| formula | symmetry | system | functional | remark | surface energy [J/m²] |
|---|---|---|---|---|---|
| NiMo2W3 | Amm2, #38 | (010) slab, 8.1 Å film | HSE06 | doubtful: it includes the strain energy of another functional's geometry | 3.45 |
| HfTiCrN3 | P3m1, #156 | (11-20) slab, 6.1 Å film | PBEsol | not the ground state | 2.71 |
| Pt2Te | P63/mmc | (10-11) surface, 12.6 Å film | r2SCAN+SOC | doubtful: it includes the strain energy of another functional's geometry | 1.08 |
| MgAuBiTe3 | P21/m | (010) surface, 8.8 Å film | TM | doubtful: it includes the strain energy of another functional's geometry | 0.23 |
| PtIr4V5 | P4/mmm, #123 | (101) slab, 10.7 Å film | vdW-DF3-opt1 | doubtful: it includes the strain energy of another functional's geometry | 3.03 |
| Cu4ZrMg3 | R-3m, #166 | (10-10) slab, 5.1 Å film | HSE06 | doubtful: it includes the strain energy of another functional's geometry | 1.22 |
| MnZr4 | I4/m, #87 | (100) slab, 11.7 Å film | PBEsol | - | 2.01 |
| Cu4Ni4Rh | I4/mmm, #139 | (001) slab, 7.0 Å film | PET-OMat-S (machine-learned potential) | - | 2.04 |
| AlCu11 | P-62m, #189 | (10-10) slab, 11.4 Å film | HSEsol | doubtful: it includes the strain energy of another functional's geometry | 1.80 |
| PdZrGe | Pnma, #62 | (001) slab, 3.8 Å film | HSE06 | doubtful: it includes the strain energy of another functional's geometry | 2.09 |
| K3H2F | Immm | (100) surface, 9.7 Å film | r2SCAN | - | 0.38 |
| AgCd2GaSe4 | Cm | (010) surface, 4.2 Å film | HSE06 | - | 0.19 |
| Cu4YAs2 | P4_2/mnm, #136 | (100) slab, 3.7 Å film | rMS-RPBEl | doubtful: it includes the strain energy of another functional's geometry | 1.10 |
| TaWN2 | Cmc21 | (110) surface, 4.1 Å film | PET-OMAD-S (machine-learned potential) | - | 2.54 |
| GeSiO4 | Cmmm, #65 | (010) slab, 6.1 Å film | rigid-ion Morse (force field) | - | 1.68 |
| Zn2Au2Ti | Cmcm, #63 | (001) slab, 6.5 Å film | PBEsol | - | 1.42 |
| BaSrPt | P3m1 | (11-20) surface, 4.4 Å film | r2SCAN | - | 0.53 |
| Ni2Co3 | R-3m, #166 | (11-20) slab, 4.9 Å film | MEAM (force field) | - | 2.03 |
| Hf2TiCrC4 | C2/m | (010) surface, 7.8 Å film | r2SCAN | doubtful | 3.29 |
| AgZnGa | P3m1 | (11-20) surface, 5.8 Å film | PBEsol | - | 0.89 |
| V2GaC | P63/mmc | (11-20) surface, 7.3 Å film | GAM | doubtful: it includes the strain energy of another functional's geometry | 2.82 |
| SrGeV2O8 | C2/m | (110) surface, 9.2 Å film | HSE06 | - | 0.78 |
| BaSr2Sc2O6 | I4/mmm | (101) surface, 4.0 Å film | SCAN+rVV10 | doubtful: it includes the strain energy of another functional's geometry | 0.90 |
| Tl3OAt | P63/mmc | (10-10) surface, 12.4 Å film | r2SCAN | - | 0.12 |
| InCuNi2 | I-4m2, #119 | (100) slab, 7.5 Å film | PET-OMat-S (machine-learned potential) | - | 1.48 |
| Al2InSb3 | Cc, #9 | (010) slab, 6.7 Å film | WC | doubtful: it includes the strain energy of another functional's geometry | 0.56 |
| La3RhPt2In3 | P-62m | (10-10) surface, 13.3 Å film | r2SCAN | - | 1.14 |
| Al6NiRh3 | P3m1, #156 | (11-20) slab, 4.1 Å film | WC | doubtful: it includes the strain energy of another functional's geometry | 1.87 |
| AuPt5Ca6 | Immm, #71 | (001) slab, 22.0 Å film | optPBE-vdW | doubtful: it includes the strain energy of another functional's geometry | 0.91 |
| AlHf4P | I422, #97 | (100) slab, 16.3 Å film | MS1 | doubtful: it includes the strain energy of another functional's geometry | 2.36 |
| AuNi | P4/nmm, #129 | (001) slab, 13.9 Å film | MACE-MPA-0 (machine-learned potential) | - | 0.96 |
| CoNb | P6_3/mmc, #194 | (10-10) slab, 8.6 Å film | r2SCAN | - | 2.80 |